Formula  Space group  Functional  Remark  ΔE relative to the P312 configuration [meV atom⁻¹]
NaLiCuF6  P-31c  N12  doubtful: it includes the strain energy of another functional's geometry  -1.004
BaVAsO6  P-31c  hybrid DFT (HSE06)  -  -0.097